Calculated properties

Within rev-vdW-DF2, Si substituting for one N atom 2.1 Å below the (100) surface of TiN (remark: this method missed its lab check on pure metals; reference state: run without spin, though it may be magnetic) is found to have a segregation energy relative to the equivalent site 4.3 Å below the surface (negative if this site is favored) of -0.29 eV.
Within HSE06, Be on Ga's site next to Fe on Ga's site in beta-Ga2O3 (C2/m) (charge -1, spin 5/2, on the Ga site with 4 O at a mean 1.84 Å and the Ga site with 6 O at a mean 2.00 Å, about C1 symmetry, nucleus: Ga with 6 O at 1.92 to 2.18 Å, 2.94 Å from the atom with the most spin) is found to have a ⁶⁹Ga quadrupolar coupling constant CQ of 10.8 MHz, a ηQ of 0.72, a spin density integrated over the atom's Voronoi cell of 0.003 electrons, a l = 0 projected spin population in the atom's PAW sphere of 0.001 electrons, a net p-electron spin within the atom's projector augmented-wave sphere of 0.001 electrons and a d contribution to the site's PAW-sphere spin magnetisation of 0.001 electrons.
Within HSE06 on r2SCAN geometries, an O atom (bonded to 3 Ga and 1 Zn; to 2 Ga and 1 Zn without the defect; 2.79 Å from the defect) at an O vacancy holding one H (charge -1; as H on metal; the missing O was bonded to 3 Ga; nearest metals Ga at 1.2 Å, Ga at 1.8 Å, Ga at 2.8 Å, Ga at 2.9 Å and Zn at 3.5 Å) in Ga-Zn-O in the amorphous phase (Ga:Zn at. ratio 2:1) (remark: such values missed their lab check; a learned potential made the glass; metals trap two of the electrons) is found to have a C_Q(¹⁷O) of -1.28 MHz.
An O atom (bonded to 2 Ga and 1 Zn at 1.85 to 1.95 Å) (the lower in coupling of 2 such) in amorphous Ga-Zn oxide (Ga:Zn = 1:1) (defect-free, quenched sample 8) was studied in LAK on r2SCAN geometries (remark: such values missed their lab check; a learned potential made the glass), where its C_Q(¹⁷O) equals 4.54 MHz.